Computed values

| compound | system | functional | remark | result |
|---|---|---|---|---|
| MoNI3(ad) → MoI3(ad) + N(ad) on β-Mo2N(001) (Mo/N-terminated) | - | rev-vdW-DF2 | this method puts whole depositions too far uphill; the program warned about an electronic state | reaction energy relative to isolated adsorbed species, without coadsorbate interactions 0.56 eV |
| a-Al2O3 slab with 7.2 surface OH per nm² | reaction [C2F3O2]* + MoO2Cl2 → Cl* + [C2F3O2]MoO2Cl* at a full inhibitor layer of CF3COOH (bound by CF3COOH + OH* → C2O2F3* + H2O; 3.6 per nm²), 1.11 nm² supercell | HSE06-D3(BJ)//r²SCAN+rVV10 | not checked against measurements; a chelated product may be lower; one patch of a glass that a learned potential made; other bonds change too; the slab has a lower form | reaction energy to the adsorbed products, relative to the separated reactants 0.32 eV |
| cyclo[C(CHCH)CCHCHCHCH]* + O* → cyclo[C(CCH)CCHCHCHCH]* + OH* on Ru(10-15) | - | rev-vdW-DF2 | not checked against measurements | reaction energy relative to isolated adsorbed species, without coadsorbate interactions 0.00 eV |
| CH3CH2CH2(a) → CH3CH2CH(a) + H(a) on the Mo(110) facet | - | optB88-vdW//rev-vdW-DF2 | not checked against measurements | reaction energy relative to isolated adsorbed species, without coadsorbate interactions -0.30 eV |
| surface reaction H2* + Br* → HBr* + H* on the Al-terminated Al3Ti(110) surface | - | rev-vdW-DF2 | not checked against measurements | reaction energy relative to isolated adsorbed species, without coadsorbate interactions 1.16 eV |
| (0001) face of beta-Si3N4 carrying 6.0 NH2 and 6.0 NH groups per square nanometer | etch step (*N)HfF3 + HF(g) → *NH + HfF4(g) (HF breaking the last Hf-N back bond; once the site has reacted with 2 HF; Hf in place of the reacting Si atom; the site also has a dative bond to *NH2), 1.50 nm² surface cell | HSE06-D3(BJ)//r²SCAN+rVV10 | not checked against measurements | energy of the separated products relative to the separated reactants 0.67 eV |
| H/O/TiN(111) with a full O layer on the next-layer N sites and an H:O ratio of 1:3, H sitting on O | reaction O-H* + AlMe2(OiPr) → O-AlMe2* + iPrOH (AlMe2(OiPr) = isopropoxodimethylaluminium), 0.93 nm² supercell | rev-vdW-DF2//r²SCAN+rVV10 | not checked against measurements | reaction energy to the adsorbed products, relative to the separated reactants -2.31 eV; energy of the separated products relative to the separated reactants -0.37 eV; overall reaction energy, separated reactants to separated products (annealed surface) -0.72 eV; byproduct desorption energy, E_des 1.95 eV |
| the reaction Ta(CH3O)3(NH3)* → Ta(CH3O)3(NH2)* + H* on N-terminated ε-TaN(10-11) | - | RPBE//rev-vdW-DF2 | this method puts whole depositions too far uphill | reaction energy relative to isolated adsorbed species, without coadsorbate interactions -1.89 eV |
| the reaction SiHOCH(CH3)2* → CH3CH(CH3)O* + SiH* on Si-terminated C49-TiSi2(021) (axes a < c < b) | - | rev-vdW-DF2 | not checked against measurements; the surface itself rearranges | reaction energy relative to isolated adsorbed species, without coadsorbate interactions -0.85 eV |
| otherwise clean GaN(11-20) | reaction OH* → O* + H* (decomposition of an adsorbed fragment; the group's H moves to a surface N atom that is three or more bonds from its site, and its O atom bonds to a surface Ga atom that is two bonds from its site) at two bonded surface atoms (Ga-OH and N-H), 1.14 nm² supercell | r²SCAN+rVV10 | not checked against measurements | reaction energy 1.26 eV |
| H-terminated Si(111) with one H per top-layer Si atom | etch step (*Si)3SiF + F(g) → (*Si)2SiF2 + *Si• (F• breaking the Si-Si back bond), 1.15 nm² surface cell | rev-vdW-DF2//r²SCAN+rVV10 | not checked against measurements | reaction energy ΔEr from the isolated reactants to the product -3.65 eV |
| otherwise clean silicon (001)-(2×1) surface | reaction H* + H* → H2(g) (recombinative desorption) at the two atoms of one dimer (Si-H and Sn-H), 2.36 nm² surface cell | RPBE//r²SCAN+rVV10 | not checked against measurements; the surface rearranged as it relaxed | energy change of reaction, final state = separated products 0.82 eV; reaction energy to the adsorbed products, before desorption 0.84 eV; E_des (product) -0.02 eV |
| NHNH(a) → NHN(a) + H(a) on the W(110) facet | - | optB88-vdW//rev-vdW-DF2 | not checked against measurements | reaction energy relative to isolated adsorbed species, without coadsorbate interactions -0.45 eV |
| bare Cu(100) | reaction MoOCl4 → MoOCl3* + Cl*, 1.01 nm² cell | optB88-vdW//r²SCAN+rVV10 | not checked against measurements | reaction energy to the adsorbed products, relative to the separated reactants -2.83 eV |
| the reaction NiF* → Ni* + F* on Ni-terminated δ-Ni2Si(100) (axes b < a < c) | - | rev-vdW-DF2 | this method puts whole depositions too far uphill | reaction energy relative to isolated adsorbed species, without coadsorbate interactions -0.61 eV |
| reaction HCl* → Cl* + H* on Al/Ni-terminated NiAl(110) precovered with 8.5 O per nm² | surface cell area 0.94 nm² | r²SCAN+rVV10//rev-vdW-DF2 | not checked against measurements; the surface itself rearranges; the layer rearranges into a higher form than its reference, and a lower one may exist | reaction energy relative to isolated adsorbed species, without coadsorbate interactions -0.56 eV |
| surface decomposition of CH3NH* to CH2NH* + H* on the Al termination of Al3Ta(110) | - | rev-vdW-DF2 | not checked against measurements | reaction energy relative to isolated adsorbed species, without coadsorbate interactions 1.19 eV |
| α-cristobalite SiO2(101) with 4.9 single silanols per nm² | etch step (*O)2ZrF2 + HF(g) + H2O(g) → (*O)ZrF3···*OH + H2O(g) (HF adding across the Zr-O back bond, with H2O as the proton's relay; once the site has reacted with 1 HF; Zr in place of the reacting Si atom; the site also has a dative bond to *OH), 1.63 nm² cell | RPBE//r²SCAN+rVV10 | not checked against measurements | energy of the separated products relative to the separated reactants -0.34 eV; reaction energy ΔE at the most favourable site found (isolated reactants to isolated products) -0.47 eV |
| SiH2I(ads) → SiHI(ads) + H(ads) on CoSi(100) with mixed Co/Si termination | - | optB88-vdW//rev-vdW-DF2 | not checked against measurements; a bond is so stretched that an adsorbate may be little more than its pieces | reaction energy relative to isolated adsorbed species, without coadsorbate interactions 0.26 eV |
| the reaction cyclo[C(CH3)CH2CH2CH2CH2]* → cyclo[C(CH3)CH2CH2CH2CH]* + H* on Pt(111) | - | rev-vdW-DF2 | not checked against measurements | reaction energy relative to isolated adsorbed species, without coadsorbate interactions -0.44 eV |
| fragmentation SiH3SiH(a) → SiH3(a) + SiH(a) on (210)-oriented TiSi with silicon termination (axis convention b < c < a) | - | optB88-vdW//rev-vdW-DF2 | not checked against measurements | reaction energy relative to isolated adsorbed species, without coadsorbate interactions 0.15 eV |
| dissociation of cyclo[CH2CH2CH2CH2CHCH]* into cyclo[CH2CH2CH2CHCHCH]* and H* on the Si-terminated (112) surface of tetragonal WSi2 | - | r²SCAN+rVV10//rev-vdW-DF2 | not checked against measurements | reaction energy relative to isolated adsorbed species, without coadsorbate interactions -0.09 eV |
| Ni(CO)2(ads) → Ni(CO)(ads) + CO(ads) on mixed-terminated (Ni/Si) NiSi(111) | - | r²SCAN+rVV10//rev-vdW-DF2 | this method puts whole depositions too far uphill | reaction energy relative to isolated adsorbed species, without coadsorbate interactions -0.36 eV |
| monolayer MoS2, with one top S in 16 missing | etch step NF3(g) → F (on 2 Mo) + NF2 (near the surface, with no covalent bond to it) (NF3 breaking its N-F bond), 1.40 nm² surface cell | RPBE//r²SCAN+rVV10 | not checked against measurements; the path was followed in a higher electronic state | energy of the product state with respect to the non-interacting reactants -1.01 eV |